Computed values

We ran OFR2 on Nb3TiC2Sn2 [P3m1] and found that its calculated bandgap energy is 0.00 eV.
We ran DFT (PBEsol) on NiPd4In [Cmmm] (remark: without LO-TO splitting) and found that its maximum zone-center phonon frequency (no LO-TO splitting) is 222 cm⁻¹.
When orthorhombic As1 Ga3 P2 [Immm, #71] is calculated with DFT (PBEsol), the ΔEf is -0.06 eV/atom.
When Zr4RuSi4 [C2/m] is calculated with r2SCAN meta-GGA, the unit cell dimension a is 9.875 Å, the b lattice parameter is 3.810 Å, the lattice parameter c is 8.696 Å, the ρ is 6.220 g/cm3, the average nearest-neighbor distance ⟨dNN⟩ is 2.558 Å and the angle between the a and c axes of the conventional cell is 109.3 degrees.
We ran r2SCAN meta-GGA on CsK2TlCl4 [P2/m] (+0.5% biaxial strain in the (010) plane) and found that its V/N is 34.6 Å³ per atom.
When tetragonal Mn3 Rh1 [P-4m2, #115] is calculated with PBEsol+DMFT, the largest lasting magnetic moment of any d shell in the paramagnetic regime is 1.732 μ_B, the largest instantaneous d-shell magnetic moment is 2.643 μ_B and the mass enhancement m*/m is 3.693.
When hexagonal C1 Pt3 [P6_322, #182] is calculated with vdW-DF2, the optical reflectivity at a wavelength of 589 nm is 51.15 %, the real part of the complex refractive index at 589 nm is 2.994, the optical constant k at λ = 589 nm is 2.927, the real part of the complex refractive index at 193 nm is 1.367 and the optical constant k at λ = 193 nm is 2.012.
When cubic Ni1 Re1 Sn1 [P-43m, #215] is calculated with LDA (VWN), the density of states N(E) averaged over approximately EF ± 0.4 eV is 1.085 states/eV per atom and the maximum spin magnetic moment on a single atom is 0.001 μ_B.
When monoclinic Bi3 Sb1 Se1 Te5 [Pm, #6] ((001) biaxial strain, ε = +0.5%) is calculated with HSE06+D3, the V/N is 33.2 Å³ per atom.
We ran r2SCAN meta-GGA on LiTaOsSn [F-43m] and found that its direction-averaged hole mass mh (harmonic mean) is 0.491 m0, its arithmetic mean of the Voigt and Reuss shear moduli is 87.18 GPa, its E_VRH is 226.3 GPa, its C11 is 265.7 GPa and its C12 is 146.9 GPa.
We ran r2SCAN meta-GGA on rhombohedral Co1 Fe1 La2 O6 [R-3, #148] (-2.25% strain along the [0001] axis, no transverse cell relaxation) and found that its maximum spin magnetic moment on a single atom is 3.921 μ_B, its energy difference ΔE with respect to the unstrained lattice is 6.342 meV atom⁻¹ and its applied uniaxial stress (σ > 0 for tension) is -7.603 GPa.
When monoclinic C7H4Br2O [P2_1, #4] is calculated with vdW-DF3-opt1, the calculated smallest valence-to-conduction band gap at the same k-point is 2.242 eV.
When orthorhombic Rh1 S1 Sb1 [Pmn2_1, #31] (-1.5% [100] uniaxial strain) is calculated with MACE-MPA-0 (machine-learned potential), the energy difference ΔE with respect to the unstrained lattice is 1.453 meV atom⁻¹ and the applied uniaxial stress (σ > 0 for tension) is -1.545 GPa.
When tetragonal Cd1 Mg1 Pd2 Sr1 [I-4m2, #119] is calculated with PET-MAD-S 1.6 (machine-learned potential), the V/N is 22.2 Å³ per atom.
When monoclinic Al1 Ga2 O6 Sc1 [C2/m, #12] is calculated with SCAN, the direction-averaged hole mass mh (harmonic mean) is 1.178 m0.
When orthorhombic Co2 Pd1 Ta1 [Pmmn, #59] is calculated with PET-OMat-S (machine-learned potential), the bulk modulus B is 206 GPa.